Calculated properties

BaLa2Nb2O9 (space group I4/mmm)
functional: DFT-PBEsol
formation energy: -3.19 eV per atom

strontium cadmium tin germanide Sr3Cd2SnGe (space group #15)
functional: DFT-PBEsol
remark: doubtful: it relaxed to a cell whose proportions differ from the given one's by over 8%
formation energy: -0.49 eV per atom

CrMnPt4Al2 (space group P4/mmm)
functional: SevenNet-l3i5 (machine-learned potential)
remark: not the ground state
formation energy: -0.68 eV per atom

Hf4CO (space group #65)
functional: MS-B86bl
remark: doubtful: it includes the strain energy of another functional's geometry
formation energy: -1.17 eV per atom